* CoGa2 (space group Cmcm), (001) surface plane, 6.9 Å film: HSE06 computed band gap 0.0 eV
* TaCrAlC, (10-10)-oriented film, about 8 Å thick (on the ordered crystal's own axes), with Si for the outermost Al: HISS computed band gap 0.0 eV
* Ti3GeC (space group Cmcm), (110) surface, 9.1 Å film: HSEsol computed band gap 0.0 eV
* ordered Ba2.5Sr0.5Ti2O7 (space group Amm2): evGW0@PBEsol computed band gap 4.2 eV
* CuAlTe2 (space group Pm): HSE06+D3 (remark: doubtful) computed band gap 1.4 eV [lab value: CuAlTe2 (chalcopyrite, I-42d): band gap = 2.06 eV (300 K)]
* W7Ni6 (space group R-3m), (10-11) surface plane, 4.1 Å film: HSE06 computed band gap 0.0 eV
* Pd8InAl2 (space group C2/m), (100) surface plane, 19.3 Å film: HSE06 computed band gap 0.0 eV
* PdF4 (space group I41md): PBEsol+DMFT computed band gap 2.1 eV
* Zr4NbZn5 (space group P4/mmm): HSE06 computed band gap 0.0 eV
* beta-NaFeO2-type LiInS2, (100) surface plane, 3.4 Å film: GGA-PBEsol computed band gap 2.4 eV [lab value: bulk LiInS2 (Pna21): band gap = 3.59 eV (298 K)]
* YIn5O9 (space group Cm): HSE06 computed band gap 2.7 eV
* Sc2Pt4AlGe (space group Amm2), (010) surface plane, 5.3 Å film: HSE06 computed band gap 0.0 eV
* Ga2SiS (space group I-42d), (110) surface plane, 11.7 Å film: r²SCAN+D3(BJ)-ATM computed band gap 1.2 eV
* BrCl (space group Cmcm): HSE06+D3(BJ) computed band gap 3.0 eV
* Ni2AgCu3 (space group P4/mmm): r²SCAN computed band gap 0.0 eV
* Hf4CoBi2 (space group I4/mcm), (100) surface plane, 10.9 Å film: HSE06 computed band gap 0.0 eV